{"compound": "NaAlSn5", "space_group": "No. 1", "system": "temperature: 300", "method": "r²SCAN+rVV10", "largest eigenvalue of κ_lat (r2SCAN, phonon BTE, T = 300 K) [W/(m·K)]": 1.38, "mean κ_lat at 300 K with no phonon–isotope scattering (r2SCAN phonon BTE) [W/(m·K)]": 1.19, "relative weight of four-phonon processes in the scattering of heat-conducting phonons at 300 K (r2SCAN Boltzmann transport) [%]": 20.9, "MFP below which phonons contribute 50% of κ_lat at 300 K (r²SCAN, BTE) [nm]": 78.7, "aa component of the lattice thermal conductivity tensor at 300 K (BTE with r2SCAN force constants) [W/(m·K)]": 1.06, "b-axis κl at T = 300 K obtained by solving the BTE with the r²SCAN functional [W/(m·K)]": 1.32}
{"compound": "BeSiB2As4", "space_group": "No. 82", "system": "temperature: 300", "method": "DFT-r2SCAN", "largest eigenvalue of κ_lat (r2SCAN, phonon BTE, T = 300 K) [W/(m·K)]": 164.37, "mean κ_lat at 300 K with no phonon–isotope scattering (r2SCAN phonon BTE) [W/(m·K)]": 159.62, "relative weight of four-phonon processes in the scattering of heat-conducting phonons at 300 K (r2SCAN Boltzmann transport) [%]": 8.5, "MFP below which phonons contribute 50% of κ_lat at 300 K (r²SCAN, BTE) [nm]": 400.4, "aa component of the lattice thermal conductivity tensor at 300 K (BTE with r2SCAN force constants) [W/(m·K)]": 164.37, "b-axis κl at T = 300 K obtained by solving the BTE with the r²SCAN functional [W/(m·K)]": 164.37}
{"compound": "actinium sesquioxide (Ac2O3)", "space_group": "No. 12", "system": "temperature: 300", "method": "DFT-r2SCAN", "largest eigenvalue of κ_lat (r2SCAN, phonon BTE, T = 300 K) [W/(m·K)]": 2.19, "mean κ_lat at 300 K with no phonon–isotope scattering (r2SCAN phonon BTE) [W/(m·K)]": 1.67, "relative weight of four-phonon processes in the scattering of heat-conducting phonons at 300 K (r2SCAN Boltzmann transport) [%]": 16.5, "MFP below which phonons contribute 50% of κ_lat at 300 K (r²SCAN, BTE) [nm]": 10.8, "aa component of the lattice thermal conductivity tensor at 300 K (BTE with r2SCAN force constants) [W/(m·K)]": 1.39, "b-axis κl at T = 300 K obtained by solving the BTE with the r²SCAN functional [W/(m·K)]": 2.19}
{"compound": "TaCu3Po4", "space_group": "No. 215", "system": "temperature: 300", "method": "DFT-r2SCAN", "largest eigenvalue of κ_lat (r2SCAN, phonon BTE, T = 300 K) [W/(m·K)]": 3.06, "mean κ_lat at 300 K with no phonon–isotope scattering (r2SCAN phonon BTE) [W/(m·K)]": 3.07, "relative weight of four-phonon processes in the scattering of heat-conducting phonons at 300 K (r2SCAN Boltzmann transport) [%]": 11.0, "MFP below which phonons contribute 50% of κ_lat at 300 K (r²SCAN, BTE) [nm]": 64.4, "aa component of the lattice thermal conductivity tensor at 300 K (BTE with r2SCAN force constants) [W/(m·K)]": 3.06, "b-axis κl at T = 300 K obtained by solving the BTE with the r²SCAN functional [W/(m·K)]": 3.06}
{"compound": "Mg3CdPo4", "space_group": "Pmn21", "method": "r²SCAN+rVV10", "largest eigenvalue of κ_lat (r2SCAN, phonon BTE, T = 300 K) [W/(m·K)]": 2.38}
{"compound": "Cd2ZnBe7Te10", "space_group": "No. 115", "system": "temperature: 300", "method": "r²SCAN+rVV10", "largest eigenvalue of κ_lat (r2SCAN, phonon BTE, T = 300 K) [W/(m·K)]": 10.75, "mean κ_lat at 300 K with no phonon–isotope scattering (r2SCAN phonon BTE) [W/(m·K)]": 9.22, "relative weight of four-phonon processes in the scattering of heat-conducting phonons at 300 K (r2SCAN Boltzmann transport) [%]": 12.1, "MFP below which phonons contribute 50% of κ_lat at 300 K (r²SCAN, BTE) [nm]": 45.0, "aa component of the lattice thermal conductivity tensor at 300 K (BTE with r2SCAN force constants) [W/(m·K)]": 10.75, "b-axis κl at T = 300 K obtained by solving the BTE with the r²SCAN functional [W/(m·K)]": 10.75}
{"compound": "Ag2CdSiTe4", "space_group": "I-42m", "system": "temperature: 300", "method": "r²SCAN+rVV10", "largest eigenvalue of κ_lat (r2SCAN, phonon BTE, T = 300 K) [W/(m·K)]": 0.86, "mean κ_lat at 300 K with no phonon–isotope scattering (r2SCAN phonon BTE) [W/(m·K)]": 0.79, "relative weight of four-phonon processes in the scattering of heat-conducting phonons at 300 K (r2SCAN Boltzmann transport) [%]": 28.3, "MFP below which phonons contribute 50% of κ_lat at 300 K (r²SCAN, BTE) [nm]": 17.6, "aa component of the lattice thermal conductivity tensor at 300 K (BTE with r2SCAN force constants) [W/(m·K)]": 0.86, "b-axis κl at T = 300 K obtained by solving the BTE with the r²SCAN functional [W/(m·K)]": 0.86}
{"compound": "tin sesquiselenide (Sn2Se3)", "space_group": "No. 62", "system": "temperature: 300", "method": "r²SCAN+rVV10", "largest eigenvalue of κ_lat (r2SCAN, phonon BTE, T = 300 K) [W/(m·K)]": 3.00, "mean κ_lat at 300 K with no phonon–isotope scattering (r2SCAN phonon BTE) [W/(m·K)]": 1.40, "relative weight of four-phonon processes in the scattering of heat-conducting phonons at 300 K (r2SCAN Boltzmann transport) [%]": 13.2, "MFP below which phonons contribute 50% of κ_lat at 300 K (r²SCAN, BTE) [nm]": 10.2, "aa component of the lattice thermal conductivity tensor at 300 K (BTE with r2SCAN force constants) [W/(m·K)]": 0.66, "b-axis κl at T = 300 K obtained by solving the BTE with the r²SCAN functional [W/(m·K)]": 3.00}
{"compound": "K2Zn3Sn2Sb6", "space_group": "No. 82", "method": "DFT-r2SCAN", "largest eigenvalue of κ_lat (r2SCAN, phonon BTE, T = 300 K) [W/(m·K)]": 0.79}
{"compound": "Ga4SiO8", "space_group": "No. 12", "method": "DFT-r2SCAN", "largest eigenvalue of κ_lat (r2SCAN, phonon BTE, T = 300 K) [W/(m·K)]": 16.29}
{"compound": "HgCd3Se4", "space_group": "P-4m2", "system": "temperature: 300", "method": "r²SCAN+rVV10", "largest eigenvalue of κ_lat (r2SCAN, phonon BTE, T = 300 K) [W/(m·K)]": 0.97, "mean κ_lat at 300 K with no phonon–isotope scattering (r2SCAN phonon BTE) [W/(m·K)]": 0.86, "four-phonon contribution to the total scattering rate of heat-carrying phonons at 300 K (dispersion-corrected r2SCAN) [%]": 37, "MFP below which phonons contribute 50% of κ_lat at 300 K (r²SCAN, BTE) [nm]": 6.3, "aa component of the lattice thermal conductivity tensor at 300 K (BTE with r2SCAN force constants) [W/(m·K)]": 0.97, "b-axis κl at T = 300 K obtained by solving the BTE with the r²SCAN functional [W/(m·K)]": 0.97}
{"compound": "γ-magnesium dihydride", "space_group": "No. 60", "method": "DFT-r2SCAN", "largest eigenvalue of κ_lat (r2SCAN, phonon BTE, T = 300 K) [W/(m·K)]": 23.32, "r2SCAN gain in phonon thermal conductivity at 300 K with all elements monoisotopic [%]": 11.8}
{"compound": "Cd6InSb4I3", "space_group": "I-4m2", "method": "r²SCAN+rVV10", "largest eigenvalue of κ_lat (r2SCAN, phonon BTE, T = 300 K) [W/(m·K)]": 1.00}
{"compound": "BaSnS3", "space_group": "No. 62", "system": "temperature: 300", "method": "DFT-r2SCAN", "largest eigenvalue of κ_lat (r2SCAN, phonon BTE, T = 300 K) [W/(m·K)]": 3.35, "mean κ_lat at 300 K with no phonon–isotope scattering (r2SCAN phonon BTE) [W/(m·K)]": 2.48, "relative weight of four-phonon processes in the scattering of heat-conducting phonons at 300 K (r2SCAN Boltzmann transport) [%]": 6.0, "MFP below which phonons contribute 50% of κ_lat at 300 K (r²SCAN, BTE) [nm]": 35.9, "aa component of the lattice thermal conductivity tensor at 300 K (BTE with r2SCAN force constants) [W/(m·K)]": 1.96, "b-axis κl at T = 300 K obtained by solving the BTE with the r²SCAN functional [W/(m·K)]": 3.35}
{"compound": "zircon-type tantalum orthoborate", "system": "temperature: 300, grain: 1000", "method": "DFT-r2SCAN", "largest eigenvalue of κ_lat (r2SCAN, phonon BTE, T = 300 K) [W/(m·K)]": 51.97, "mean κ_lat at 300 K with no phonon–isotope scattering (r2SCAN phonon BTE) [W/(m·K)]": 46.24, "relative weight of four-phonon processes in the scattering of heat-conducting phonons at 300 K (r2SCAN Boltzmann transport) [%]": 2.3, "MFP below which phonons contribute 50% of κ_lat at 300 K (r²SCAN, BTE) [nm]": 188.5, "aa component of the lattice thermal conductivity tensor at 300 K (BTE with r2SCAN force constants) [W/(m·K)]": 43.14, "b-axis κl at T = 300 K obtained by solving the BTE with the r²SCAN functional [W/(m·K)]": 43.14}
{"compound": "Cu3TaTe3S", "space_group": "No. 160", "system": "temperature: 300", "method": "r²SCAN+rVV10", "largest eigenvalue of κ_lat (r2SCAN, phonon BTE, T = 300 K) [W/(m·K)]": 5.16, "mean κ_lat at 300 K with no phonon–isotope scattering (r2SCAN phonon BTE) [W/(m·K)]": 5.23, "relative weight of four-phonon processes in the scattering of heat-conducting phonons at 300 K (r2SCAN Boltzmann transport) [%]": 8.7, "MFP below which phonons contribute 50% of κ_lat at 300 K (r²SCAN, BTE) [nm]": 86.9, "aa component of the lattice thermal conductivity tensor at 300 K (BTE with r2SCAN force constants) [W/(m·K)]": 5.16, "b-axis κl at T = 300 K obtained by solving the BTE with the r²SCAN functional [W/(m·K)]": 5.16}